We ran mBJ on CrRbTeO6 [P312] (at a pressure of 5 GPa) and found that its largest local magnetic moment (spin contribution) is 0.900 μB.
We ran DFT (PBE) on Al2CoV3B [Fd-3m] and found that its largest local magnetic moment (spin contribution) is 0.000 μB.
We ran r2SCAN meta-GGA on FeBi2F8 [C2/m] (+1% biaxial strain in the (001) plane) and found that its largest local magnetic moment (spin contribution) is 3.536 μB, its ΔE vs. the undeformed cell is 0.957 meV/atom and its mean biaxial stress (tension positive) is 1.073 GPa.
We ran r²SCAN+rVV10 on SnReS4 [C2/m] (at 6 GPa) (remark: doubtful) and found that its largest local magnetic moment (spin contribution) is 0.000 μB.
When MnS [P63mc] (on the lattice of MgS) is calculated with SCAN, the largest local magnetic moment (spin contribution) is 4.481 μB. Experimentally, unstrained MnS (wurtzite, P63mc) has an ordered moment of 5 μB (for Mn).
We ran r²SCAN+rVV10 on GaVF3 [Pm-3m] (under biaxial strain of +2% in the (001) plane, other dimensions fixed) and found that its largest local magnetic moment (spin contribution) is 2.372 μB, its ΔE vs. the undeformed cell is 7.003 meV/atom and its mean biaxial stress (tension positive) is 3.862 GPa.
When GaCrB2O6 [R-3] (up-up-down spin configuration) is calculated with AM05, the largest local magnetic moment (spin contribution) is 2.400 μB and the energy relative to the ferromagnetically initialized state is 0.840 meV per Cr atom.
When ReTe2Cl12 [P-1] is calculated with r²SCAN-L, the largest local magnetic moment (spin contribution) is 2.216 μB.
When Ba2MnZnO2SeS [P3m1] (spins ferromagnetic) is calculated with DFT (PBEsol), the largest local magnetic moment (spin contribution) is 4.199 μB.
We ran LDA+U on C10H10FeN4O10 [P-1] (at a pressure of 3 GPa) and found that its largest local magnetic moment (spin contribution) is 3.663 μB.
We ran r2SCAN meta-GGA on Cu2USr2S5 [C2/m] and found that its largest local magnetic moment (spin contribution) is 2.122 μB.
We ran DFT (PBEsol) on RuLu2LiO6 [C2/m] and found that its largest local magnetic moment (spin contribution) is 1.922 μB.
We ran r²SCAN+rVV10 on NiGe2F6 [C2/m] and found that its largest local magnetic moment (spin contribution) is 1.767 μB.
We ran PBE+U on MnCuOF3 [P2_1] and found that its largest local magnetic moment (spin contribution) is 3.930 μB.
We ran HISS on MoMn2N [R3m] ((11-20) biaxial strain, ε = -1%) and found that its largest local magnetic moment (spin contribution) is 3.024 μB.
When OsS2Br12 [C2/m] (on the lattice of OsSe2Br12) is calculated with r2SCAN meta-GGA, the largest local magnetic moment (spin contribution) is 1.294 μB.